transition-state theory on rev-vdW-DF2//r2SCAN+rVV10 predicts that (benzene)(1,3-cyclohexadiene)ruthenium adsorbed on Ru(0001) (clean surface) (1.01 nm² supercell, gas pressure 10 Pa) (remark: this method missed its lab check on desorption; crowded by its periodic images; the adsorbed molecule has a nearly broken bond) has a log10 of the equilibrium fractional coverage by the intact molecule, ignoring reactions (250 °C) of 0.0.